Computed values

Formula  Symmetry  Case  Functional  Remark  Result
hydrogenated amorphous silicon carbon nitride (SiCN:H) with 39 at.% H (model composition Si36N22C28H54)  -  reaction Si-CH3 + H2O → Si-OH + CH4 of one molecule with one Si-CH3 bond, at one 1.85 Å bond picked for a low product, with the attacked Si bonded to 2 N and 2 C, and the leaving C to 3 H and 1 Si at angles of 108°, 110° and 114° to the bond, in the product  r2SCAN+rVV10  the glass is a bond-switching model  Bader charge of the attacked Si 3.07 e; Bader charge of the molecule's O -1.49 e
GaN (wurtzite), Mg content 16.7% and Ta content 8.33% of cation sites  -  0 GPa, Ga36Mg8Ta4N48 quasirandom supercell, single configuration, one polar domain  r²SCAN  not checked against measurements  elastic constant C11 307 GPa; elastic constant C12 124 GPa; elastic constant C13 99 GPa; elastic constant C33 309 GPa; elastic constant C44 83 GPa
a-InGaZnO (In:Ga:Zn = 3:1:2)  -  O atom (neighbours Zn at 1.98 Å (which has 4 O), In at 2.14 Å (6 O), In at 2.23 Å (6 O), In at 2.24 Å (6 O)), melt-quench model no. 2, without defects  LAK ΔSCF on r2SCAN geometries  not checked against measurements; a learned potential made the glass  core-level O 1s binding-energy shift (relative to its element's mean in the defect-free film) -0.07 eV
scandium-doped TiO2 anatase with interstitial hydrogen (1 Sc in place of Ti and 1 H_int in 16 formula units)  -  lowest-energy config. found, stress = 0, SG Pm, ideal anatase axes a ≤ b  LDA  the same calculation in PBEsol on the r2SCAN+rVV10 structure missed its lab check  optical permittivity along a 6.71; optical permittivity along b 6.50; optical permittivity along c 6.04
a-InGaZnO4 cooled at a rate of 3 × 10¹² K/s  -  Ga atom (bonded to 4 O; 2.43 Å from the defect) at interstitial H (charge -1; as a hydroxyl; nearest metals Ga at 2.4 Å, In at 2.5 Å, Zn at 2.6 Å, In at 2.6 Å and Ga at 3.5 Å)  LAK on r2SCAN geometries  such values missed their lab check; a learned potential made the glass; metals trap two of the electrons, and in HSE06 such forms are almost never as stable as charge +1; includes a lasting rearrangement of the glass  quadrupole coupling C_Q of ⁷¹Ga -25.0 MHz
wurtzite AlN with 8.33% Lu on the cation sublattice  -  (0001) layer under equibiaxial strain of 0%, one Al44Lu4N48 special quasi-random cell, domain-wall-free polarity inversion through the h-BN-like layered structure  r²SCAN  the same calculation in r2SCAN+rVV10 missed its lab check; real films switch at far lower fields  intrinsic coercive field from the path's steepest slope (forward) 35.6 MV/cm; intrinsic coercive field from the path's steepest slope (backward) 35.6 MV/cm
gallium nitride  -  boron-for-gallium substitution adjacent to a phosphorus-for-nitrogen substitution, defect charge of 0  r²SCAN  such values missed their lab check  initial-state N 1s binding-energy shift from the perfect crystal (mean over 3 atoms 2.1 Å from the defect's centre) 0.26 eV; initial-state N 1s binding-energy shift from the perfect crystal (one atom 3.2 Å from the defect's centre) -0.15 eV
dysprosium oxide  Ia-3, cubic  phosphorus interstitial  r2SCAN with HSE06 band edges  a lower state may be missing  zero phonon line (hole capture at charge -1) 3.39 eV; relaxation energy (hole capture at charge -1) 1.03 eV; mean phonon energy (hole capture at charge -1) 55 meV; lower bound on the Huang Rhys factor (hole capture at charge -1) 18.8; classical barrier to nonradiative capture (hole capture at charge -1) 1.36 eV; emission width at 300 K (hole capture at charge -1) 0.63 eV
polar orthorhombic (Pca21) ZrO2 with Ce on 6.25% of the cation sites  -  (111) film at +2% biaxial strain, one quasi-random Zr30Ce2O64 cell  r2SCAN+rVV10  -  mean Bader charge of Ce 2.42 e; mean Bader charge of Zr 2.69 e; mean Bader charge of O -1.34 e
C2H4* → 2 CH2* on Al-terminated RuAl(100)  -  -  harmonic transition-state theory on r2SCAN+rVV10//rev-vdW-DF2  the same calculation in rev-vdW-DF2 missed its lab check on barriers  log10 of the forward rate constant in s⁻¹ (200 °C) -9.8; log10 of the forward rate constant in s⁻¹ (300 °C) -5.7; log10 of the forward rate constant in s⁻¹ (400 °C) -2.8; log10 of the backward rate constant in s⁻¹ (300 °C, per site at unit coverages) 1.2; log10 of the reaction probability per collision from the gas (300 °C) -15.3
adsorbed SiCl2F on the Mo–Si-terminated t-MoSi2(110) surface (t = tetragonal)  -  -  rev-vdW-DF2  -  shortest bond from adsorbate Si to surface Mo 2.51 Å; shortest bond from adsorbate Si to surface Si 2.70 Å; shortest bond from adsorbate Cl to surface Mo 2.65 Å; F-Si bond length within the adsorbate 1.61 Å; longest Si-Cl bond length within the adsorbate 2.34 Å
gas-phase dissociative electron attachment e⁻ + GaH(NMe2)2 → Ga(NMe2)2 + H⁻  -  -  PBE0-D3(BJ)//ωB97X-D3(BJ)  not checked against measurements  thermochemical threshold energy at 0 K 2.76 eV
bare Mo(110)  -  Mo(CO)6 adsorbed on a full inhibitor layer of benzenethiol (bound by PhSH → C6H5* + S* + ½ H2; 2.0 per nm²), 1.54 nm² cell  rev-vdW-DF2//r2SCAN+rVV10  not checked against measurements  molecular adsorption energy (negative if bound) -0.41 eV
the gas-phase dissociative electron attachment e⁻ + SnFI → SnF⁻ + I  -  -  B2GP-PLYP-D3(BJ)//ωB97X-D3(BJ)  not checked against measurements  thermochemical threshold energy at 0 K 1.80 eV
short-circuited Pt/BaTiO3/Pt heterostructure (tetragonal P4mm film, all layers (001)-oriented)  -  21 cation planes thick, ending in TiO2, fcc Pt strained to fit the film, abrupt single-domain model, planes counted from the interface that the polarization points away from  r2SCAN+rVV10  not checked against measurements  mean cation Bader charge in cation plane 7 2.29 e; mean cation Bader charge in cation plane 8 1.56 e; mean cation Bader charge in cation plane 9 2.29 e; mean cation Bader charge in cation plane 10 1.56 e; mean cation Bader charge in cation plane 11 2.29 e; mean cation Bader charge in cation plane 12 1.56 e
amorphous SiO2 with 4.1 OH per nm²  -  MoO2Cl2 adsorbed on a full inhibitor layer of bis(dimethylamino)dimethylsilane (bound by SiMe2(NMe2)2 + H* → SiC4H12N* + C2H7N; 2.1 per nm²), 1.45 nm² cell  transition-state theory on HSE06-D3(BJ)//r2SCAN+rVV10  not checked against measurements; one patch of a glass that a learned potential made; the slab has a lower form; with estimated vibrations  Arrhenius activation energy of molecular desorption (400 °C) 0.79 eV; log10 of the rate constant of molecular desorption in s⁻¹ (250 °C) 9.9; log10 of the rate constant of molecular desorption in s⁻¹ (400 °C) 11.6; log10 of the rate constant of molecular desorption in s⁻¹ (550 °C) 12.7
gas-phase dissociative electron attachment e⁻ + ZrCl2(OEt) → ZrCl2⁻ + OEt  -  -  CCSD(T)//ωB97X-D3(BJ)  not checked against measurements; a structure keeps a stray imaginary mode  thermochemical threshold energy at 0 K 3.85 eV
amorphous Si3N4 surface with 4.3 NH2 nm⁻² and 4.3 NH nm⁻²  -  reaction N-H* + AlCl3 → N-AlCl2* + HCl, supercell area 1.16 nm², p_gas = 10 Pa  transition-state theory on r2SCAN+rVV10  this method missed its lab check on sticking probabilities; its edge-sharing tetrahedra may be unusually reactive; one patch of a glass that a learned potential made; the adsorbed by-product has given its proton to another atom; the slab has a lower form  log10 of the reverse rate constant in s⁻¹ (250 °C) 8.6
titanium nitride  Fm-3m, cubic  aluminum impurity atoms dissolved, element-rich limits at μi = μi(pure element) or where a vacancy formation energy reaches zero, other compounds neglected  optB86b-vdW on r2SCAN geometries  not checked against measurements  equilibrium activation energy of diffusion as an interstitial, from its most stable site (Ti-rich) 9.02 eV; equilibrium activation energy of diffusion as an interstitial, from its most stable site (N-rich) 11.54 eV
B substituting for one Si atom at a depth of 5.0 Å in Si/Ti-terminated TiSi(210)  -  axes b < c < a  r2SCAN+rVV10 on rescaled rev-vdW-DF2 geometries  the same calculation in rev-vdW-DF2 missed its lab check on pure metals  substitution energy (B taken from gaseous BH3 minus 3/2 H2, Si returned to solid Si) -0.51 eV
SiHCl3 on Si-precovered (8.8 nm⁻²), Si-terminated C54-TiSi2(111)  -  supercell area of 1.36 nm²  optB88-vdW//rev-vdW-DF2  the same calculation in rev-vdW-DF2 missed its lab check on clean surfaces  adsorption energy (negative if bound) -0.48 eV
the reaction RuOF4(g) + (CH3)2NNH2(g) → Ru(s) + CF2O(g) + HCN(g) + 5/2 H2(g) + 1/2 N2(g) + 2 HF(g)  -  -  ωB97M-V with measured sublimation enthalpies  this method missed its lab check  reaction enthalpy at 298 K -3.99 eV
monoclinic HfO2  P21/c  interstitial H next to interstitial H, net spin 1 μB at charge +1 and 0 μB at charge 0, in a metastable form at charge +1  HISS  one charge is never the lowest (negative U); such values missed their lab check  relaxation energy (charge +1, from the geometry of charge 0) 2.31 eV; relaxation energy (charge 0, from the geometry of charge +1) 4.83 eV
S–Kr pair (neutral atoms, isolated)  -  lowest-energy state found, with respect to the isolated atoms  scalar-relativistic Hartree-Fock  not checked against measurements  interaction energy (1.1 Å apart) 81.24 eV; interaction energy (1.2 Å apart) 53.95 eV; interaction energy (1.3 Å apart) 35.72 eV; interaction energy (1.4 Å apart) 23.71 eV; interaction energy (1.5 Å apart) 15.87 eV; interaction energy (1.6 Å apart) 10.79 eV